formula & system & theory & result \\
\hline
wurtzite GaN & P–Mn complex (P_N–Mn_Ga), charge +2, spin 1, about C3v symmetry, nucleus: Ga with 4 N at 1.91 to 2.02 Å, 2.96 Å from the atom with the most spin, mean of 3 alike & HSE06 & quadrupole coupling eQVzz/h of ⁶⁹Ga 29.3 MHz; field-gradient asymmetry η 0.33; net spin on the atom (in its Voronoi cell) 0.008 electrons; net s spin on the atom (in its PAW sphere) 0.003 electrons; net p spin on the atom (in its PAW sphere) 0.007 electrons \\
monoclinic Ga2O3 & Zn–Ge complex (Zn_Ga–Ge_Ga), charge +1, spin 1/2, on the Ga site with 4 O at a mean 1.84 Å and the Ga site with 4 O at a mean 1.84 Å, about C1 symmetry, nucleus: Ga with 4 O at 1.83 to 1.87 Å, 3.27 Å from the atom with the most spin & DD-PBE0 on HSE06 geometries & quadrupole coupling eQVzz/h of ⁶⁹Ga 19.5 MHz; net spin on the atom (in its Voronoi cell) -0.003 electrons \\